First-principles data

TiNb5Ge2 (space group Amm2) | PET-MAD-S 1.6 (machine-learned potential) | ΔE_f -0.27 eV atom⁻¹